Calculated properties

With PET-OMat-S (machine-learned potential), we obtain for InAlB2P4 (space group Pmm2) (at 2.5 GPa) an atomic volume of 16.6 A^3/atom.
Calculations on K$_{2}$Na$_{2}$PbO$_{4}$ (space group C2/m) with DFT (PBEsol) (remark: without LO-TO splitting) yield a highest-frequency Γ mode without LO–TO splitting of 450 1/cm.